First-principles data

ωB97M-V//r2SCAN+rVV10 gives the reaction O-H* + HfCl4 → O-HfCl3* + HCl at a full inhibitor layer of benzotriazole (bound by benzotriazole + OH* → C6H4N3* + H2O; 2.1 per nm²), less one molecule per cell, on a-SiO2 (4.1 OH/nm²) (surface cell area 1.45 nm²) (remark: not checked against measurements; one patch of a glass that a learned potential made; the reference layer relaxed to a lower form; the slab has a lower form) a ΔETS (vs. separated reactants) of -0.28 eV, a ΔE‡ (from the adsorbed state) of 1.28 eV, a transition-state energy difference between the inhibited and uninhibited surfaces (inhibited − uninhibited, each at its best site) of 0.44 eV, a final-state energy with products adsorbed, relative to reactants at infinite separation of -0.59 eV and a reaction energy from the separated reactants to the separated products of -0.62 eV.